| formula | case | method | remark | result |
|---|---|---|---|---|
| clean Ru(0001) | reaction MoO2Cl2 → MoOCl2* + O* at a full inhibitor layer of butylphosphonic acid (bound by BuPO3H2 → PC4H10O3* + ½ H2; 5.7 per nm²), supercell area of 1.57 nm² | optB88-vdW//r²SCAN+rVV10 | not checked against measurements; includes a rearrangement of the surface; other bonds change too; the inhibitors move aside, over an unknown barrier; the reference layer relaxed to a lower form | ΔE_r for forming the adsorbed products from the non-interacting reactants -0.34 eV |
| decomposition of adsorbed SiOC(CH₃)(CHC(CH₃)(O)) to adsorbed acetylacetonate and adsorbed atomic silicon on the (321) surface of molybdenum | acac: acetylacetonate | r²SCAN+rVV10//rev-vdW-DF2 | not checked against measurements | surface reaction energy ΔE, each adsorbate in its own cell -0.75 eV |